{"compound": "ordered Mg0.25Zn0.75S0.5Te0.5", "space_group": "Pm", "system": "point defect Se(S) (next to 1 Mg and 3 Zn), 1-in-8 replacement", "method": "r2SCAN", "substitution energy [eV]": 0.2}
{"compound": "Hf4MoC3N2", "space_group": "R-3m", "system": "B substituting for N, 1 in 6", "method": "r2SCAN", "remark": "doubtful", "substitution energy [eV]": 2.7}
{"compound": "ScAg2In4", "space_group": "P4/mmm", "system": "point defect Ga(In), 1-in-16 replacement", "method": "PET-MAD-S 1.6 (machine-learned potential)", "substitution energy [eV]": 0.1}
{"compound": "Zr2AgAl", "space_group": "P4/mmm", "system": "point defect Zn(Al), 1-in-8 replacement", "method": "PET-MAD-S 1.6 (machine-learned potential)", "substitution energy [eV]": 0.5}
{"compound": "Rb2LiInF6", "space_group": "Fm-3m", "system": "point defect Ca(Rb), 1-in-8 replacement", "method": "PBEsol", "substitution energy [eV]": -0.2}
{"compound": "D022 niobium trialuminide", "system": "point defect Ta(Al) (site 2 of 2), 1-in-27 replacement", "method": "r2SCAN+SOC", "substitution energy [eV]": 2.0}
{"compound": "HfRhNi2", "space_group": "P4/mmm", "system": "point defect Pd(Rh), 1-in-8 replacement", "method": "r2SCAN", "substitution energy [eV]": 0.1}
{"compound": "MoIr2Co", "space_group": "Cmcm", "system": "point defect Rh(Co), 1-in-8 replacement", "method": "r2SCAN", "substitution energy [eV]": -0.4}
{"compound": "Hg6S5Te", "space_group": "C2", "system": "point defect As(S) (site 3 of 3), 1-in-15 replacement", "method": "PET-MAD-S 1.6+D3(BJ) (machine-learned potential)", "substitution energy [eV]": 1.3}
{"compound": "Ta2W5", "space_group": "R-3m", "system": "point defect Mo(W) (next to 4 Ta and 4 W), 1-in-20 replacement", "method": "PBEsol", "substitution energy [eV]": -0.1}
{"compound": "strontium tetraborate (SrB4O7)", "space_group": "Pmn2_1", "system": "point defect N(O) (site 3 of 4), 1-in-28 replacement", "method": "r2SCAN+D3(BJ)-ATM", "remark": "doubtful: it includes the strain energy of another functional's geometry", "substitution energy [eV]": 5.2}
{"compound": "Zr5Mo", "space_group": "P4/mmm", "system": "point defect Ta(Zr) (next to 4 Mo and 9 Zr), 1-in-20 replacement", "method": "SG4", "remark": "doubtful: it includes the strain energy of another functional's geometry", "substitution energy [eV]": -0.1}
{"compound": "Au3Cu", "space_group": "Pm-3m", "system": "Sb substituting for Au, 1 in 24", "method": "mBEEF", "remark": "doubtful: it includes the strain energy of another functional's geometry", "substitution energy [eV]": 0.5}
{"compound": "La2PdCu3As4", "space_group": "P-4m2", "system": "point defect Y(La), 1-in-8 replacement", "method": "r2SCAN", "substitution energy [eV]": 0.8}
{"compound": "Sr2ZnO3", "space_group": "Pnma", "system": "P substituting for O (site 1 of 3), 1 in 24", "method": "r2SCAN+D4", "substitution energy [eV]": 5.1}
{"compound": "CsSnSb", "space_group": "P6_3mc", "system": "point defect Bi(Sb), 1-in-8 replacement", "method": "r2SCAN", "substitution energy [eV]": 0.2}
{"compound": "zirconium silicate (ZrSiO4)", "space_group": "I4_1/amd", "system": "point defect W(Si), 1-in-6 replacement", "method": "mBEEF", "substitution energy [eV]": 6.5}
{"compound": "stannite copper cadmium tin selenide", "space_group": "I-42m", "system": "point defect Na(Sn), 1-in-4 replacement", "method": "r2SCAN", "substitution energy [eV]": 0.7}
{"compound": "ordered Hf0.25Zr0.5Ti1.25N", "space_group": "Pmm2", "system": "point defect C(N) (next to 1 Hf and 5 Ti), 1-in-12 replacement", "method": "r2SCAN", "substitution energy [eV]": 1.8}
{"compound": "TiNiC", "space_group": "P-62m", "system": "point defect Si(C) (next to 3 Ni and 6 Ti), 1-in-9 replacement", "method": "LDA", "remark": "doubtful: it includes the strain energy of another functional's geometry", "substitution energy [eV]": 0.5}
{"compound": "B20 ruthenium monosilicide", "system": "point defect Li(Si), 1-in-16 replacement", "method": "HSE06", "remark": "doubtful: it includes the strain energy of another functional's geometry", "substitution energy [eV]": 2.2}
{"compound": "ordered BiSbSe0.5Te2.5", "space_group": "C2/m", "system": "point defect Sn(Bi), 1-in-6 replacement", "method": "r2SCAN+D3(BJ)", "substitution energy [eV]": 0.3}
{"compound": "ZrMo2O8", "space_group": "C2/m", "system": "Sc substituting for Zr, 1 in 4", "method": "LDA", "remark": "doubtful: it includes the strain energy of another functional's geometry", "substitution energy [eV]": 3.4}
{"compound": "CaHfN2", "space_group": "R-3m", "system": "point defect Mg(Ca), 1-in-16 replacement", "method": "HSE06", "substitution energy [eV]": 0.9}